Calculated properties

Crystal & Symmetry & Case & Method & Remark & Result \\
\hline
NbS2 & - & freestanding sheet & r2SCAN & doubtful & DOS within ~0.4 eV of EF 0.666 states/eV per atom \\
Lu2TaNbO8 & P2 & P substituting for O (site 2 of 4), 1 in 16 & PBE & - & net spin magnetization integrated over the cell 1 μB; largest local spin magnetic moment μ_spin 0.375 μB \\